Relaxed structures from a DFT study of the ligand transfer F* + B(CH3)3 → CH3* + BF(CH3)2, which hands CH3 to a top Al atom (originally bonded to 6 F) on α-AlF3(01-12) at its sixfold site

They can include metastable forms and reference structures, such as a clean host or a free molecule. Learned potentials proposed many of the starting structures, and made any amorphous part.

A slab (Al48BC3F144H9), relaxed in r2SCAN+rVV10 with the first 56 atoms held:
205
Lattice="13.872 0 0 0.5614 13.8607 0 0 0 27.5" pbc="T T F"
F 6.68 0.451 6
F 13.616 0.451 6.001
F 3.353 3.916 6
F 10.285 3.914 6.001
F 6.958 7.379 6.001
F 13.898 7.383 6
F 3.633 10.847 6
F 10.57 10.849 6
F 1.965 0.369 7.363
F 8.901 0.369 7.363
F 3.991 1.794 7.396
F 10.927 1.794 7.397
F 5.574 3.834 7.363
F 12.509 3.834 7.362
F 0.663 5.26 7.395
F 7.6 5.259 7.396
F 2.246 7.3 7.363
F 9.181 7.299 7.362
F 4.272 8.725 7.396
F 11.207 8.725 7.395
F 5.854 10.765 7.363
F 12.791 10.765 7.363
F 0.944 12.19 7.396
F 7.88 12.19 7.396
Al 0.153 0.141 7.579
Al 7.089 0.141 7.579
Al 3.762 3.606 7.579
Al 10.697 3.606 7.58
Al 0.434 7.072 7.579
Al 7.37 7.071 7.579
Al 4.042 10.536 7.579
Al 10.978 10.537 7.579
Al 3.605 0.18 7.966
Al 10.541 0.18 7.967
Al 0.277 3.646 7.966
Al 7.214 3.645 7.967
Al 3.886 7.111 7.966
Al 10.822 7.111 7.965
Al 0.559 10.576 7.966
Al 7.494 10.576 7.966
F 6.93 1.913 8.076
F 13.866 1.913 8.076
F 2.002 3.298 8.083
F 8.938 3.297 8.086
F 3.603 5.378 8.076
F 10.539 5.378 8.075
F 5.611 6.763 8.085
F 12.546 6.763 8.082
F 7.211 8.843 8.075
F 14.147 8.843 8.077
F 2.283 10.227 8.084
F 9.219 10.228 8.083
F 3.883 12.308 8.076
F 10.819 12.308 8.077
F 5.891 13.693 8.084
F 12.827 13.693 8.084
F 4.138 3.34 9.424
F 11.077 3.336 9.416
F 0.819 6.794 9.414
F 7.745 6.807 9.424
F 4.429 10.269 9.422
F 1.094 13.732 9.423
F 8.027 13.737 9.423
F 11.341 10.293 9.46
F 3.287 0.604 9.615
F 10.237 0.58 9.625
F 6.892 4.072 9.614
F 13.836 4.067 9.614
F 3.574 7.536 9.616
F 10.505 7.532 9.612
F 7.199 10.997 9.621
F 14.116 11.013 9.606
F 2.421 10.998 10.849
F 5.45 0.6 10.868
F 12.396 0.593 10.882
F 0.664 2.01 10.887
F 7.595 2.021 10.88
F 2.127 4.06 10.876
F 9.058 4.068 10.868
F 4.273 5.483 10.885
F 11.212 5.476 10.858
F 5.736 7.531 10.883
F 12.678 7.518 10.861
F 0.966 8.941 10.854
F 7.885 8.948 10.891
F 9.354 10.996 10.944
F 4.557 12.414 10.89
F 11.497 12.407 10.955
Al 0.269 0.27 11.138
Al 7.205 0.279 11.138
Al 3.879 3.743 11.139
Al 10.812 3.742 11.128
Al 0.554 7.203 11.123
Al 7.492 7.21 11.142
Al 4.167 10.673 11.137
Al 11.108 10.666 11.223
Al 3.742 0.283 11.348
Al 0.412 3.741 11.347
Al 7.348 3.749 11.347
Al 10.962 7.201 11.344
Al 0.708 10.67 11.317
Al 10.679 0.28 11.38
Al 4.024 7.213 11.352
Al 7.638 10.679 11.366
F 3.491 2.046 11.616
F 10.422 2.053 11.598
F 5.593 3.425 11.613
F 12.532 3.422 11.608
F 7.096 5.511 11.614
F 14.043 5.505 11.612
F 2.27 6.886 11.61
F 9.205 6.876 11.609
F 10.717 8.95 11.62
F 3.772 8.977 11.615
F 12.849 10.323 11.608
F 5.877 10.355 11.613
F 7.373 12.444 11.616
F 14.334 12.428 11.619
F 2.55 13.817 11.612
F 9.477 13.828 11.62
F 6.865 0.75 12.868
F 13.838 0.715 12.885
F 3.569 4.21 12.879
F 10.502 4.219 12.858
F 7.178 7.674 12.88
F 14.119 7.678 12.853
F 3.846 11.135 12.885
F 1.185 10.403 13.024
F 10.85 11.061 12.969
F 4.124 0.014 13.073
F 11.081 0.08 13.09
F 0.811 3.456 13.062
F 7.73 3.479 13.068
F 4.404 6.944 13.076
F 11.36 6.888 13.053
F 7.989 10.404 13.088
F 13.024 11.073 14.248
F 11.517 9.021 14.333
F 2.105 0.638 14.413
F 9.022 0.667 14.374
F 4.253 2.149 14.423
F 11.223 2.182 14.435
F 5.718 4.103 14.43
F 12.672 4.131 14.379
F 0.956 5.6 14.365
F 7.856 5.615 14.419
F 2.391 7.56 14.433
F 9.336 7.557 14.405
F 4.502 9.08 14.421
F 8.134 12.549 14.422
Al 0.363 0.432 14.536
Al 7.294 0.422 14.51
Al 3.976 3.886 14.527
Al 10.924 3.905 14.502
Al 0.653 7.327 14.493
Al 7.594 7.355 14.527
Al 4.256 10.817 14.535
F 5.995 11.016 14.466
F 1.232 12.536 14.536
Al 11.285 10.769 14.708
Al 0.826 10.77 14.792
Al 3.873 0.403 14.91
Al 0.55 3.874 14.891
Al 7.487 3.866 14.908
Al 4.16 7.328 14.919
Al 11.109 7.339 14.885
Al 7.798 10.794 14.93
Al 10.777 0.431 14.984
F 5.666 0.103 15.101
F 12.632 0.103 15.14
F 0.244 2.08 15.135
F 7.166 2.068 15.131
F 2.349 3.564 15.101
F 9.289 3.579 15.071
F 3.852 5.531 15.139
F 10.801 5.534 15.129
F 5.956 7.037 15.097
F 12.921 7.003 15.096
F 0.523 8.999 15.056
F 2.603 10.515 15.143
F 9.567 10.471 15.092
F 4.118 12.462 15.129
F 11.068 12.5 15.056
F 7.466 8.988 15.153
F 11.882 10.491 16.398
F 3.562 0.803 16.495
F 0.254 4.313 16.469
F 7.216 4.268 16.499
F 3.865 7.75 16.502
F 10.823 7.73 16.476
F 14.246 11.066 16.466
F 7.496 11.224 16.511
C 10.39 0.939 16.831
H 9.67 1.762 16.893
H 9.963 0.119 17.416
H 11.274 1.272 17.387
H 13.393 8.465 17.359
B 12.971 10.66 17.468
H 12.629 12.85 17.663
C 13.309 9.27 18.09
C 12.705 11.959 18.288
H 14.235 9.315 18.667
H 12.512 8.975 18.776
H 11.765 11.869 18.84
H 13.494 12.128 19.024

A slab (Al48CF143H3), relaxed in r2SCAN+rVV10 with the first 56 atoms held:
195
Lattice="13.872 0 0 0.5614 13.8607 0 0 0 27.5" pbc="T T F"
F 6.68 0.451 6
F 13.616 0.451 6.001
F 3.353 3.916 6
F 10.285 3.914 6.001
F 6.958 7.379 6.001
F 13.898 7.383 6
F 3.633 10.847 6
F 10.57 10.849 6
F 1.965 0.369 7.363
F 8.901 0.369 7.363
F 3.991 1.794 7.396
F 10.927 1.794 7.397
F 5.574 3.834 7.363
F 12.509 3.834 7.362
F 0.663 5.26 7.395
F 7.6 5.259 7.396
F 2.246 7.3 7.363
F 9.181 7.299 7.362
F 4.272 8.725 7.396
F 11.207 8.725 7.395
F 5.854 10.765 7.363
F 12.791 10.765 7.363
F 0.944 12.19 7.396
F 7.88 12.19 7.396
Al 0.153 0.141 7.579
Al 7.089 0.141 7.579
Al 3.762 3.606 7.579
Al 10.697 3.606 7.58
Al 0.434 7.072 7.579
Al 7.37 7.071 7.579
Al 4.042 10.536 7.579
Al 10.978 10.537 7.579
Al 3.605 0.18 7.966
Al 10.541 0.18 7.967
Al 0.277 3.646 7.966
Al 7.214 3.645 7.967
Al 3.886 7.111 7.966
Al 10.822 7.111 7.965
Al 0.559 10.576 7.966
Al 7.494 10.576 7.966
F 6.93 1.913 8.076
F 13.866 1.913 8.076
F 2.002 3.298 8.083
F 8.938 3.297 8.086
F 3.603 5.378 8.076
F 10.539 5.378 8.075
F 5.611 6.763 8.085
F 12.546 6.763 8.082
F 7.211 8.843 8.075
F 14.147 8.843 8.077
F 2.283 10.227 8.084
F 9.219 10.228 8.083
F 3.883 12.308 8.076
F 10.819 12.308 8.077
F 5.891 13.693 8.084
F 12.827 13.693 8.084
F 4.14 3.339 9.424
F 11.077 3.339 9.422
F 0.812 6.803 9.423
F 7.748 6.804 9.424
F 4.421 10.269 9.423
F 11.357 10.271 9.424
F 1.092 13.734 9.423
F 8.029 13.734 9.423
F 3.295 0.603 9.616
F 10.238 0.594 9.623
F 6.899 4.07 9.615
F 13.838 4.07 9.615
F 3.575 7.533 9.616
F 10.51 7.533 9.615
F 7.182 10.998 9.615
F 14.12 10.998 9.616
F 5.458 0.596 10.878
F 12.395 0.595 10.89
F 0.67 2.015 10.879
F 7.603 2.016 10.881
F 2.131 4.062 10.877
F 9.065 4.063 10.876
F 4.277 5.48 10.883
F 11.213 5.48 10.879
F 5.739 7.527 10.88
F 12.675 7.525 10.88
F 0.95 8.943 10.88
F 7.885 8.944 10.881
F 2.413 10.991 10.878
F 9.347 10.99 10.878
F 4.559 12.41 10.884
F 11.496 12.41 10.896
Al 0.274 0.274 11.14
Al 7.212 0.275 11.139
Al 3.882 3.74 11.141
Al 10.818 3.74 11.138
Al 0.555 7.205 11.141
Al 7.491 7.206 11.141
Al 4.164 10.671 11.141
Al 11.1 10.672 11.141
Al 0.417 3.743 11.35
Al 7.353 3.744 11.349
Al 3.746 0.278 11.352
Al 10.684 0.278 11.38
Al 4.026 7.209 11.352
Al 10.962 7.208 11.351
Al 0.699 10.672 11.351
Al 7.634 10.674 11.35
F 3.496 2.042 11.615
F 10.429 2.046 11.616
F 5.599 3.42 11.612
F 12.536 3.421 11.611
F 7.103 5.508 11.615
F 14.041 5.506 11.615
F 2.272 6.884 11.612
F 9.208 6.885 11.611
F 3.776 8.972 11.615
F 10.713 8.97 11.613
F 5.88 10.349 11.611
F 12.818 10.347 11.611
F 7.384 12.437 11.613
F 14.324 12.434 11.615
F 2.554 13.815 11.61
F 9.486 13.817 11.616
F 6.901 0.742 12.874
F 13.849 0.742 12.874
F 3.575 4.204 12.879
F 10.509 4.211 12.872
F 7.185 7.669 12.879
F 14.12 7.667 12.879
F 3.86 11.135 12.879
F 10.789 11.128 12.876
F 4.135 0.007 13.072
F 11.059 0.021 13.098
F 0.814 3.474 13.068
F 7.739 3.474 13.069
F 4.417 6.935 13.07
F 11.35 6.932 13.071
F 1.096 10.389 13.066
F 8.018 10.394 13.068
F 2.125 0.629 14.429
F 4.265 2.141 14.414
F 11.215 2.155 14.438
F 5.725 4.096 14.427
F 12.67 4.112 14.396
F 0.943 5.607 14.427
F 7.867 5.606 14.419
F 2.401 7.561 14.412
F 9.335 7.554 14.423
F 4.546 9.069 14.41
F 11.488 9.064 14.408
F 6.01 11.019 14.433
F 12.952 11.014 14.401
F 1.239 12.528 14.385
F 8.148 12.529 14.396
Al 0.383 0.404 14.519
Al 7.31 0.407 14.52
F 9.047 0.619 14.453
Al 3.981 3.877 14.529
Al 10.927 3.885 14.517
Al 0.659 7.345 14.528
Al 7.592 7.344 14.529
Al 4.266 10.807 14.529
Al 11.208 10.801 14.521
Al 3.887 0.394 14.917
Al 0.553 3.857 14.909
Al 7.49 3.857 14.911
Al 4.162 7.325 14.912
Al 11.102 7.325 14.914
Al 0.841 10.792 14.904
Al 7.779 10.788 14.911
Al 10.819 0.407 15.024
F 5.686 0.086 15.099
F 12.646 0.063 15.102
F 0.249 2.056 15.118
F 7.181 2.057 15.124
F 2.354 3.555 15.103
F 9.293 3.562 15.086
F 3.856 5.525 15.13
F 10.799 5.525 15.136
F 5.963 7.023 15.1
F 12.903 7.021 15.099
F 0.537 8.99 15.136
F 7.468 8.988 15.136
F 2.641 10.483 15.102
F 9.575 10.471 15.085
F 11.085 12.428 15.146
F 4.142 12.454 15.132
F 3.605 0.815 16.499
F 0.242 4.258 16.492
F 7.213 4.258 16.5
F 3.866 7.743 16.492
F 10.813 7.75 16.494
F 0.545 11.231 16.479
F 7.509 11.219 16.494
C 10.529 0.887 16.889
H 9.726 1.619 17.028
H 11.423 1.326 17.344
H 10.271 0.028 17.514
